Si dangling bond (back-bonded to two Ge and one O) near the HfO₂/SiO₂/Si₀.₇₅Ge₀.₂₅(001) interface with Si₀.₇₅Ge₀.₂₅ strained to Si, 0.4 Å into the Si0.75Ge0.25 from interface 4, the lower (001) face of Si0.75Ge0.25 against SiO2, total charge 0, reaction: Si-H + NH3 → Si-NH2 + H2 | r2SCAN (remark: one path at one site in one model; the products have a lower arrangement; not checked against measurements) | energy of the final state with respect to the neutral passivated site alone and a free NH₃ molecule -0.17 eV